With ωB97X-D3(BJ), we obtain for the gas-phase protolysis Ir(MeCp)(cod) + HCOOH → Ir(HCOO)(cod) + MeCpH (MeCpH: 1-methylcyclopentadiene, cod: 1,5-cyclooctadiene) a ΔrS(298 K, 1 bar) of 16.3 J/(mol K) and a zero-point energy correction to the reaction enthalpy of -3.1 kJ mol⁻¹.
Calculations on the ligand-exchange pathway from In(CH3)3 + AlCl3 to In(CH3)2Cl + Al(CH3)Cl2 in the gas phase with ωB97X-D3(BJ) yield a ΔrS(298 K, 1 bar) of 7.2 J/(mol K) and a zero-point energy correction to the reaction enthalpy of 2.2 kJ mol⁻¹.
With ωB97X-D3(BJ), we obtain for the Co(tmeda)Cl2 + AlH3 → CoH(tmeda)Cl + AlH2Cl ligand-transfer reaction in the gas phase (tmeda: tetramethylethylenediamine) a ΔrS(298 K, 1 bar) of 24.6 J/(mol K) and a zero-point energy correction to the reaction enthalpy of 0.5 kJ mol⁻¹.
Calculations on the abstraction reaction SiHCl3 + CH3 → SiCl3 + CH4 in the gas phase with ωB97X-D3(BJ) yield a ΔrS(298 K, 1 bar) of -3.5 J/(mol K) and a zero-point energy correction to the reaction enthalpy of 15.5 kJ mol⁻¹.
With ωB97X-D3(BJ), we obtain for the gas-phase abstraction Ir(MeCp)(cod) + OH → Ir(cyclo[C(CH2)CHCHCHCH])(cod) + H2O (cod: 1,5-cyclooctadiene) a ΔrS(298 K, 1 bar) of 5.4 J/(mol K) and a zero-point energy correction to the reaction enthalpy of -2.7 kJ mol⁻¹.
Calculations on the ligand-exchange pathway from WF6 + SiH2I2 to WF5I + SiH2FI in the gas phase with ωB97X-D3(BJ) yield a ΔrS(298 K, 1 bar) of 21.1 J/(mol K) and a zero-point energy correction to the reaction enthalpy of 0.1 kJ mol⁻¹.
With ωB97X-D3(BJ), we obtain for the gas-phase ligand exchange ZnCl2 + AlH3 → ZnHCl + AlH2Cl a ΔrS(298 K, 1 bar) of 16.2 J/(mol K) and a zero-point energy correction to the reaction enthalpy of 2.9 kJ mol⁻¹.
With ωB97X-D3(BJ), we obtain for the gas-phase oxidative-addition pathway from Pt(CH3)2 + SiH2Cl2 to PtH(SiHCl2)(CH3)2 (remark: a species has a lower, rearranged form; the bond is only partly broken in the product) a ΔrS(298 K, 1 bar) of -165.9 J/(mol K) and a zero-point energy correction to the reaction enthalpy of 6.2 kJ mol⁻¹.
Calculations on vapor-phase SiH4 addition to MoO2Br2 producing Mo(SiH3O)(OH)Br2 with ωB97X-D3(BJ) yield a ΔrS(298 K, 1 bar) of -109.3 J/(mol K) and a zero-point energy correction to the reaction enthalpy of 12.9 kJ mol⁻¹.
With ωB97X-D3(BJ) (ωB97X-V for some structures), we obtain for the gas-phase reaction Ru(cymene) + Si(NH2)4 → RuH(NHSi(NH2)3)(cymene) (second reactant: a molecular model of an amino group; surface modeled: silicon nitride; cymene: p-cymene) (remark: the new group bends back onto the metal, which a surface may not allow) a ΔrS(298 K, 1 bar) of -212.4 J/(mol K) and a zero-point energy correction to the reaction enthalpy of 7.2 kJ mol⁻¹.
Calculations on the gas-phase ligand exchange WH2Cp2 + AlH3 → WH3Cp + AlH2Cp with ωB97X-D3(BJ) (remark: a ground state's spin is unsure) yield a ΔrS(298 K, 1 bar) of 89.1 J/(mol K) and a zero-point energy correction to the reaction enthalpy of -8.5 kJ mol⁻¹.
With ωB97X-D3(BJ), we obtain for the gas-phase reaction Hf(MeCp)2(CH3)2 + Si(OH)2(OSiH3)2 → Hf(OSi(OH)(OSiH3)2)(MeCp)(CH3)2 + MeCpH (second reactant: a molecular model of a geminal silanol; surface modeled: silica; MeCpH: 1-methylcyclopentadiene) a ΔrS(298 K, 1 bar) of 26.6 J/(mol K) and a zero-point energy correction to the reaction enthalpy of -8.2 kJ mol⁻¹.
With ωB97X-D3(BJ), we obtain for the gas-phase reaction Al(CH3)3 + cyclo[OSiH2OSiH2OSiH2] → Al(OSiH2OSiH2OSiH2CH3)(CH3)2 (second reactant: a molecular model of a siloxane ring of three Si; surface modeled: silica) (remark: the new group bends back onto the metal, which a surface may not allow) a ΔrS(298 K, 1 bar) of -167.3 J/(mol K) and a zero-point energy correction to the reaction enthalpy of 8.9 kJ mol⁻¹.
Calculations on the gas-phase protolysis Cu(hfac)(vtms) + HCl → Cu(vtms)Cl + Hhfac (Hhfac: hexafluoroacetylacetone (enol), hfac: hexafluoroacetylacetonate, vtms: vinyltrimethylsilane, SiC5H12) with ωB97X-D3(BJ) yield a ΔrS(298 K, 1 bar) of 51.0 J/(mol K) and a zero-point energy correction to the reaction enthalpy of 12.6 kJ mol⁻¹.
Calculations on the gas-phase reaction Al(CH3)3 + SiF(OSiH3)3 → Al(CH3)2F + Si(CH3)(OSiH3)3 (second reactant: a molecular model of a fluoride; surface modeled: silica) with ωB97X-D3(BJ) yield a ΔrS(298 K, 1 bar) of -1.8 J/(mol K) and a zero-point energy correction to the reaction enthalpy of 3.9 kJ mol⁻¹.
With ωB97X-D3(BJ), we obtain for the gas-phase abstraction Ti(N(CH3)2)4 + CH3 → Ti(CH3NCH2)(N(CH3)2)3 + CH4 a ΔrS(298 K, 1 bar) of 7.7 J/(mol K) and a zero-point energy correction to the reaction enthalpy of 5.3 kJ mol⁻¹.
With ωB97X-D3(BJ), we obtain for the silyl-transfer reaction MoOF4 + Si2H6 → MoO(SiH3)F3 + SiH3F in the gas phase a ΔrS(298 K, 1 bar) of 17.2 J/(mol K) and a zero-point energy correction to the reaction enthalpy of 1.9 kJ mol⁻¹.
Calculations on the gas-phase oxidative-addition pathway from IrCl3 + NH3 to IrH(NH2)Cl3 with ωB97X-D3(BJ) (remark: a ground state's spin is unsure) yield a ΔrS(298 K, 1 bar) of -164.1 J/(mol K) and a zero-point energy correction to the reaction enthalpy of 3.8 kJ mol⁻¹.
With ωB97X-D3(BJ), we obtain for the gas-phase reaction MoOCl4 + Si(OH)(OSiH3)3 → MoO(OH)Cl3 + SiCl(OSiH3)3 (second reactant: a molecular model of a lone silanol; surface modeled: silica) a ΔrS(298 K, 1 bar) of 17.9 J/(mol K) and a zero-point energy correction to the reaction enthalpy of -1.5 kJ mol⁻¹.
With ωB97X-D3(BJ), we obtain for the gas-phase protolysis TiCpCl3 + HCOOH → Ti(HCOO)CpCl2 + HCl a ΔrS(298 K, 1 bar) of -33.2 J/(mol K) and a zero-point energy correction to the reaction enthalpy of -12.2 kJ mol⁻¹.
Calculations on the silyl-transfer reaction ZrCl4 + Si2H6 → Zr(SiH3)Cl3 + SiH3Cl in the gas phase with ωB97X-D3(BJ) yield a ΔrS(298 K, 1 bar) of 19.4 J/(mol K) and a zero-point energy correction to the reaction enthalpy of -0.1 kJ mol⁻¹.
Calculations on the gas-phase silylation CoCp(CO)2 + SiH4 → Co(SiH3)(CO)2 + CpH with ωB97X-D3(BJ) (remark: a ground state's spin is unsure) yield a ΔrS(298 K, 1 bar) of 74.5 J/(mol K) and a zero-point energy correction to the reaction enthalpy of -4.0 kJ mol⁻¹.
With ωB97X-D3(BJ), we obtain for the homogeneous gas-phase ligand-transfer reaction [Ni(allyl)(Cp)] + SiH2Cl2 → [NiH(Cp)] + SiHCl2CH2CHCH2 a ΔrS(298 K, 1 bar) of 49.1 J/(mol K) and a zero-point energy correction to the reaction enthalpy of -8.1 kJ mol⁻¹.
Calculations on the gas-phase protolysis WCl6 + HCOOH → W(HCOO)Cl5 + HCl with ωB97X-D3(BJ) yield a ΔrS(298 K, 1 bar) of 14.2 J/(mol K) and a zero-point energy correction to the reaction enthalpy of -13.3 kJ mol⁻¹.
With ωB97X-D3(BJ), we obtain for the ligand-exchange pathway from MoO2Cl2 + AlH3 to MoH(O)2Cl + AlH2Cl in the gas phase a ΔrS(298 K, 1 bar) of 22.4 J/(mol K) and a zero-point energy correction to the reaction enthalpy of 4.2 kJ mol⁻¹.
Calculations on the gas-phase ligand exchange Al(CH3CH(CH3)O)(CH3)2 + Zn(C2H5)2 → Al(CH3CH(CH3)O)(C2H5)(CH3) + Zn(C2H5)(CH3) with ωB97X-D3(BJ) yield a ΔrS(298 K, 1 bar) of -1.7 J/(mol K) and a zero-point energy correction to the reaction enthalpy of -0.2 kJ mol⁻¹.
Calculations on the ligand-exchange pathway from NbBr5 + Zn(C2H5)2 to Nb(C2H5)Br4 + Zn(C2H5)Br in the gas phase with ωB97X-D3(BJ) yield a ΔrS(298 K, 1 bar) of 2.0 J/(mol K) and a zero-point energy correction to the reaction enthalpy of 3.2 kJ mol⁻¹.
Calculations on the gas-phase oxidative-addition pathway from PtCl2(CO)2 + H2 to PtH2Cl2(CO)2 with ωB97X-D3(BJ) yield a ΔrS(298 K, 1 bar) of -107.3 J/(mol K) and a zero-point energy correction to the reaction enthalpy of 17.6 kJ mol⁻¹.
With ωB97X-D3(BJ), we obtain for the gas-phase protolysis CoCp2 + HCl → CoCpCl + CpH a ΔrS(298 K, 1 bar) of 53.0 J/(mol K) and a zero-point energy correction to the reaction enthalpy of 8.9 kJ mol⁻¹.
With ωB97X-D3(BJ), we obtain for the gas-phase oxidative-addition pathway from Rh(CH2CHCH2)(CO) + H2O to RhH(CH2CHCH2)(OH)(CO) a ΔrS(298 K, 1 bar) of -150.0 J/(mol K) and a zero-point energy correction to the reaction enthalpy of 3.3 kJ mol⁻¹.
With ωB97X-D3(BJ), we obtain for the gas-phase reaction Hf(N(CH3)2)3Cp + HOSiH2OSiH2OH → Hf(OSiH2OSiH2OH)(N(CH3)2)2Cp + HN(CH3)2 (second reactant: a molecular model of a pair of neighbouring silanols; surface modeled: silica) a ΔrS(298 K, 1 bar) of -45.1 J/(mol K) and a zero-point energy correction to the reaction enthalpy of 9.1 kJ mol⁻¹.
With ωB97X-D3(BJ), we obtain for the gas-phase oxidative-addition pathway from Pt(CH3)2(CO) + NH3 to PtH(CH3)2(NH2)(CO) (remark: a species has a lower, rearranged form) a ΔrS(298 K, 1 bar) of -154.6 J/(mol K) and a zero-point energy correction to the reaction enthalpy of 6.6 kJ mol⁻¹.